LiAlSe2 (space group I-42d) / BEEF-vdW / hole conductivity effective mass (directional harmonic mean) 0.606 m_e
ordered SnS<sub>0.5</sub>Se<sub>1.5</sub> (space group #31) / DFT (LDA) / hole conductivity effective mass (directional harmonic mean) 0.460 m_e
BiInCs<sub>2</sub>I<sub>6</sub> (space group #148) / DFT (LDA) / hole conductivity effective mass (directional harmonic mean) 0.117 m_e
Ga5P3As2 (space group Imm2) / DFT (r2SCAN) / hole conductivity effective mass (directional harmonic mean) 0.208 m_e